compound, system, theory, germanium–oxygen separation along the bond to the leaving group [Å]
the first intermediate in the aqueous cleavage of the Ge-O bond of Ge(OH)-OGeOH (a cluster model of GeO) by acid hydrolysis with H3O⁺, "3 further explicit waters, etchant at 1 mol/L, associative path; at this point: adduct", B3LYP-D4/C-PCM, 1.859